First-principles data

When ScIrS₃ (C2/m, no. 12) is calculated with r2SCAN+rVV10, the volume per atom is 18.9 A^3/atom.